Calculated properties

* Ba2Sr2Ti2Te7Se in P1: HSE06 average distance between each Te atom and its closest neighbour 2.583 Å
* Na2PbGeTe2Se2 in Fmm2: r2SCAN average distance between each Te atom and its closest neighbour 2.595 Å
* triclinic InCu₂BTeSe₃ in P1, No. 1: HSE06 average distance between each Te atom and its closest neighbour 2.284 Å
* monoclinic In₂Si₂Te₃S₃ in Cm, No. 8: r2SCAN+D3(BJ) average distance between each Te atom and its closest neighbour 2.506 Å, average distance between each S atom and its closest neighbour 2.134 Å
* monoclinic SbAsTeSe₂ in Cm, No. 8: r2SCAN+D3(BJ) average distance between each Te atom and its closest neighbour 2.831 Å, average distance between each Se atom and its closest neighbour 2.543 Å
* triclinic InCu₂BTe₂Se₂ in P1, No. 1: HSE06 average distance between each Te atom and its closest neighbour 2.296 Å
* monoclinic AgTe₂ in C2/c, No. 15: PBEsol average distance between each Te atom and its closest neighbour 2.917 Å
* monoclinic Ge₂Bi₂TeSe₅ in Cm, No. 8: r2SCAN+D3(BJ) average distance between each Te atom and its closest neighbour 2.576 Å, average distance between each Se atom and its closest neighbour 2.371 Å
* BaSrTiTe4 in P21/m: HSE06 average distance between each Te atom and its closest neighbour 2.581 Å
* BeAg2SnTeSe3 in P1: HSE06 average distance between each Te atom and its closest neighbour 2.459 Å
* triclinic Ba₂Au₂Na₂TeSe₃ in P1, No. 1: r2SCAN average distance between each Te atom and its closest neighbour 2.579 Å